When the N-N pair (N_{i}–N_{i}) in monoclinic hafnia (charge -2, at a 3-fold site of O, C1 symmetry, local vibrational mode: the only one, mainly a stretch of N-N) is calculated with r²SCAN (remark: its lab check passed, but had no case like this), the isotope shift of the harmonic wavenumber (¹⁵N in place of ¹⁴N at both of the defect's N) is -53.4 cm-1.

When the Na-H pair (Na_{Zn}–H_{i}) in ZnO (zinc oxide) (charge 0, Cs symmetry, local vibrational mode: the 3rd highest of 4, a bend or wag of H across its bond to O) is calculated with r²SCAN, the isotope shift of the harmonic wavenumber (D in place of the defect's H) is -218.4 cm-1 and the harmonic H/D wavenumber ratio (D in place of the defect's H) is 1.352.